Within PBE+D3(BJ), an isolated sheet of ordered W0.25Mo0.75Se0.25Te1.75 (space group Pm, no. 6) (number of layers: 2) is found to have a cleavage energy of 0.59 J/m2.
An isolated sheet of trigonal indium sulfide (space group P-3m1, no. 164) (1-layer-thick film) was studied in PET-OMAD-S+D3(BJ) (machine-learned potential), where its cleavage energy equals 0.53 J/m2.
Within r2SCAN+D3(BJ), an isolated sheet of ordered Al0.25In0.75Se (space group P1, no. 1) (number of layers: 2) is found to have a cleavage energy of 0.36 J/m2.
An isolated sheet of 1T-hafnium diselenide (space group P-3m1, no. 164) (number of layers: 5) was studied in PBE+D3(BJ), where its cleavage energy equals 0.49 J/m2.
An isolated sheet of ordered InTe0.5Se0.5 (space group Cm, no. 8) (number of layers: 2) was studied in MACE-MPA-0+D3(BJ) (machine-learned potential), where its cleavage energy equals 0.29 J/m2.
An isolated sheet of zirconium nitride chloride (space group R-3m, no. 166) (number of layers: 2) was studied in DFT (LDA), where its cleavage energy equals 0.15 J/m2.
Within PBE+D3, an isolated sheet of SnSSe (space group P3m1, no. 156) (1-layer-thick film) is found to have a cleavage energy of 0.29 J/m2.
An isolated sheet of InBi2SbTe6 (space group Cm, no. 8) (1-layer-thick film) was studied in PBE+D3(BJ), where its cleavage energy equals 0.45 J/m2.
Within PBE+D3(BJ), a sheet of TiSnS4 (space group Cm) (3 layers) is found to have a cleavage energy of 0.40 J/m2.
Within DFT (LDA), an isolated sheet of PtPBr (space group P3m1, no. 156) (number of layers: 5) (remark: doubtful: it includes the strain energy of another functional's geometry) is found to have a cleavage energy of 0.17 J/m2.
An isolated sheet of Sn2HfSe6 (space group C2/m, no. 12) (number of layers: 2) was studied in PBE+D3(BJ), where its cleavage energy equals 0.38 J/m2.
Within DFT (LDA), an isolated sheet of 2H-tin disulfide (number of layers: 4) is found to have a cleavage energy of 0.17 J/m2.
Within PBE+D3(BJ), a sheet of Bi2Te2Se (space group R-3m) (2 layers) is found to have a cleavage energy of 0.44 J/m2.
Within PBE+D3(BJ), an isolated sheet of SnHfS4 (space group C2/m, no. 12) (1-layer-thick film) is found to have a cleavage energy of 0.34 J/m2.
An isolated sheet of silicon disulfide (space group P21/c, no. 14) (1-layer-thick film) was studied in r2SCAN+rVV10, where its cleavage energy equals 0.22 J/m2.
Within DFT (LDA), a sheet of SnZnSe2 (space group R3m) (3 layers) is found to have a cleavage energy of 0.32 J/m2.
Within PBE+D3, an isolated sheet of antimony trisulfide (space group R-3m, no. 166) (1-layer-thick film) is found to have a cleavage energy of 0.38 J/m2.
Within DFT (LDA), an isolated sheet of graphite (carbon) (space group P63/mmc, no. 194) (number of layers: 2) (remark: doubtful: the reference from which the result counts may be unsound) is found to have a cleavage energy of 0.13 J/m2.
An isolated sheet of ZrSSe (space group P3m1, no. 156) (number of layers: 2) was studied in MACE-MPA-0+D3(BJ) (machine-learned potential), where its cleavage energy equals 0.44 J/m2.
Within rev-vdW-DF2, a sheet of CuSnS2 (space group P4mm) (5 layers) (remark: doubtful) is found to have a cleavage energy of 0.59 J/m2.
An isolated sheet of Sn3CuO4 (space group Pmm2, no. 25) (number of layers: 2) was studied in PBE+D3(BJ), where its cleavage energy equals 0.46 J/m2.
An isolated sheet of indium monosulfide (space group P63/mmc, no. 194) (1-layer-thick film) was studied in r2SCAN+D3(BJ), where its cleavage energy equals 0.26 J/m2.
Within rev-vdW-DF2, an isolated sheet of BiSnSbS4 (space group R3m, no. 160) (1-layer-thick film) is found to have a cleavage energy of 0.30 J/m2.
Within PBE+D3(BJ), a sheet of Nb3MoS8 (space group Cm) (2 layers) is found to have a cleavage energy of 0.59 J/m2.